Compound  System  Theory  Remark  p-type Schottky barrier height (Fermi level to oxide VBM) [eV]
stack of monoclinic HfO2(001) between TiN(111) electrodes  interface 1  r2SCAN  one small model of the interface; the same calculation in HSE06 failed its lab check on electron barriers  4.09
a stack of monoclinic HfO2(001) between TaC(001) electrodes  interface 1  r2SCAN  one small model of the interface; the same calculation in HSE06 failed its lab check on electron barriers  4.01
stack of orthorhombic Hf0.5Zr0.5O2 between TiN(111) electrodes  interface 1  HSE06  one small model of the interface; run without spin; this method failed its lab check on electron barriers  4.83
O-enriched W(110)/a-HfO₂/W(110) stack (+6.2 O/nm²)  interface 1  PBEsol  one small model of the interface; the same calculation in HSE06 failed its lab check on electron barriers  3.04
amorphous HfO₂ between (0001)-oriented ruthenium electrodes  interface 1  PBEsol  one small model of the interface; the same calculation in HSE06 failed its lab check on electron barriers  2.29
stack of monoclinic HfO2(010) between Mo(110) electrodes with 5.6 more O per nm²  interface 1  r2SCAN  one small model of the interface; the same calculation in HSE06 failed its lab check on electron barriers  3.26
a stack of monoclinic HfO2(010) between Pt(111) electrodes  interface 2  LAK  one small model of the interface; run without spin; the same calculation in HSE06 failed its lab check on electron barriers  2.57